Calculated properties

r2SCAN meta-GGA gives MnSbSe in P21/c, no. 14 a V_zz(Mn) of 0.81 ×10²¹ V/m², a manganese electric field gradient (EFG) asymmetry parameter of 0.71, a modulus of the manganese nuclear quadrupole coupling e²Qq/h of 6.46 MHz, a highest zero-field quadrupole resonance frequency of the Mn nuclei of 1.79 MHz, a V_zz(Sb) of 46.3 ×10²¹ V/m² and an antimony electric field gradient (EFG) asymmetry parameter of 0.22.

r2SCAN meta-GGA predicts that AgCuHf4 in P4/mmm, no. 123 has a ħω_p of 3.15 eV, a root-mean-square Fermi velocity of 3.73 ×10⁵ m/s, a ρ_0 × λ of 20.9 ×10⁻¹⁶ Ω m², a lowest free-carrier plasma energy of 2.41 eV, a highest plasma frequency ω_p in any direction of 3.46 eV and a ρ_0λ along the best axis of 16.9 ×10⁻¹⁶ Ω m².